Computed values

With GGA-PBEsol, we obtain for ordered VPtS3Te0.5Se0.5 [Cm, no. 8] an avg. NN distance at the V site (5 neighbors) of 2.369 angstrom.

Calculations on Sc4PdCu2Ga [R-3m] (-0.5% biaxial strain in the (11-20) plane) with r²SCAN yield a density of states N(E) averaged over approximately E_F ± 0.2 eV of 0.669 states/eV per atom, an E_strain of 0.533 meV/atom and an average in-plane stress (tensile positive) of -0.890 GPa.

With r²SCAN, we obtain for strontium indate [Ama2, no. 40] (-0.75% biaxial strain in the (001) plane) a hole conductivity effective mass (directional harmonic mean) of 1.243 m0, an E_strain of 0.895 meV/atom and an average in-plane stress (tensile positive) of -0.881 GPa.

With OFR2, we obtain for ordered NbW0.25Mo0.75 [I4/mmm, no. 139] (I4/mmm order with 50% unlike pairs) a density of states N(E) averaged over approximately E_F ± 0.4 eV of 0.720 states/eV per atom.

Calculations on zinc sulfide [Cmcm, no. 63] with rVV10 yield a calculated E_gap of 0.28 eV. Experiment gives ZnS (phase not stated) a band gap of 3.54 eV (298 K).

Calculations on Si6C5Sn [P3m1, no. 156] (at 1.5 GPa) with HSE yield a calculated E_gap of 0.00 eV.

Calculations on nickel dioxide [Fm-3m, no. 225] with DFT-LDA yield a density of states N(E) averaged over approximately E_F ± 0.2 eV of 0.722 states/eV per atom, an average band velocity magnitude at E_F of 2.767 10⁵ m/s and an energy relative to the P-3m1 phase of 423.8 meV/atom.

Calculations on Ni2Al3 [I4/mmm, no. 139] with MACE-MPA-0 (machine-learned potential) yield an enthalpy of formation of -0.50 eV atom⁻¹. Experimentally, Ni2Al3 (P-3m1) has a formation enthalpy of -67.5 kcal/mol, or -0.585 eV/atom (298 K).